SrCeN₂ (R-3m, rhombohedral), neutral strontium monovacancy, 28-atom supercell; DD-PBE0; calculated widest band gap in the vicinity of the Fermi level 1.728 eV; calculated energy gap between occupied and unoccupied states 0.000 eV; total spin magnetic moment of the cell 2 Bohr magnetons; maximum site-projected spin moment 0.168 Bohr magnetons